Computed values

DFT (r2SCAN) run on AlPt (P2_13), unsupported (111) film with a thickness of 0.56 nm, made, 8-atomic-layer slab, asymmetrically terminated, top ending in Pt and truncated 0.87 Å above the next Al layer, 300 K, J ∥ [10-1] (remark: not checked against measurements) finished: ballistic electrical conductance per unit transverse length = 3.31 G₀/nm, ballistic conductance per unit cross-sectional area = 0.455 ×10¹⁵ S/m², ballistic conductance per unit area normalised by its bulk value = 2.32, electrical conductivity normalized to the bulk value for the same constant relaxation time = 1.76
DFT (r2SCAN) run on Ir (Fm-3m), unsupported (100) film with a thickness of 1.16 nm, made, 6-atomic-layer slab, ordered Cl adsorption on the top side at a coverage of 6.7 × 10¹⁴ atoms/cm², conduction along [011] at 300 K (remark: not checked against measurements) finished: width-normalised ballistic conductance for a chemical potential shift of -0.2 eV = 19.9 G₀/nm, width-normalised ballistic conductance for a chemical potential shift of -0.1 eV = 18.1 G₀/nm, width-normalised ballistic conductance for a chemical potential shift of +0.1 eV = 17.2 G₀/nm, width-normalised ballistic conductance for a chemical potential shift of +0.2 eV = 17.0 G₀/nm
PBEsol on rescaled r2SCAN geometries run on Si2Ti (Fddd), unsupported (001) film with a thickness of 0.64 nm, made, a < b < c setting, 3 atomic layers thick, ordered N adlayer on the top surface at 5.1 atoms/nm², T = 300 K, transport along [1-10] (remark: not checked against measurements) finished: ballistic electrical conductance per unit transverse length = 2.39 G₀/nm, ballistic conductance per unit cross-sectional area = 0.291 ×10¹⁵ S/m², ballistic conductance per unit area normalised by its bulk value = 0.466, electrical conductivity normalized to the bulk value for the same constant relaxation time = 0.208, ballistic conductance normalized to the clean-film value in the same crystallographic direction = 0.572
PBEsol + non-self-consistent spin-orbit coupling on rescaled r2SCAN geometries run on AlRh (Pm-3m), unsupported (110) film with a thickness of 1.05 nm, made, d = 5 ML, current parallel to [1-10], T = 300 K (remark: not checked against measurements) finished: width-normalised ballistic conductance for a chemical potential shift of -0.2 eV = 5.81 G₀/nm, width-normalised ballistic conductance for a chemical potential shift of -0.1 eV = 5.26 G₀/nm, width-normalised ballistic conductance for a chemical potential shift of +0.1 eV = 4.75 G₀/nm, width-normalised ballistic conductance for a chemical potential shift of +0.2 eV = 5.48 G₀/nm
DFT (r2SCAN) run on AlRu (Pm-3m), unsupported (111) film with a thickness of 3.01 nm, made, 35 atomic layers, Al-terminated on both sides, T = 300 K, transport along [1-21] (remark: not checked against measurements) finished: width-normalised ballistic conductance for a chemical potential shift of -0.2 eV = 38.2 G₀/nm, width-normalised ballistic conductance for a chemical potential shift of -0.1 eV = 35.8 G₀/nm, width-normalised ballistic conductance for a chemical potential shift of +0.1 eV = 31.4 G₀/nm, width-normalised ballistic conductance for a chemical potential shift of +0.2 eV = 28.2 G₀/nm
DFT (r2SCAN) run on MoSi2 (I4/mmm), free-standing 1.36 nm thick (110) film, 6 atomic layers, 300 K, current along [1-10] (remark: not checked against measurements) finished: width-normalised ballistic conductance for a chemical potential shift of -0.2 eV = 4.20 G₀/nm, width-normalised ballistic conductance for a chemical potential shift of -0.1 eV = 4.04 G₀/nm, width-normalised ballistic conductance for a chemical potential shift of +0.1 eV = 7.29 G₀/nm, width-normalised ballistic conductance for a chemical potential shift of +0.2 eV = 8.40 G₀/nm
RPBE on rescaled r2SCAN geometries run on Mo (Im-3m), free-standing 0.63 nm thick (100) film, 4 atomic layers, with 10.1 F atoms/nm² adsorbed in an ordered layer on the top face, 300 K, current along [011] (remark: not checked against measurements) finished: width-normalised ballistic conductance for a chemical potential shift of -0.2 eV = 8.29 G₀/nm, width-normalised ballistic conductance for a chemical potential shift of -0.1 eV = 7.01 G₀/nm, width-normalised ballistic conductance for a chemical potential shift of +0.1 eV = 6.72 G₀/nm, width-normalised ballistic conductance for a chemical potential shift of +0.2 eV = 7.07 G₀/nm
PBEsol on rescaled r2SCAN geometries run on Al3Sc (Pm-3m), free-standing 1.88 nm thick (110) film, 13 atomic layers, both faces Al-terminated, 300 K, current along [001] (remark: not checked against measurements) finished: ballistic electrical conductance per unit transverse length = 12.3 G₀/nm, ballistic conductance per unit cross-sectional area = 0.509 ×10¹⁵ S/m², ballistic conductance per unit area normalised by its bulk value = 0.870, electrical conductivity normalized to the bulk value for the same constant relaxation time = 0.586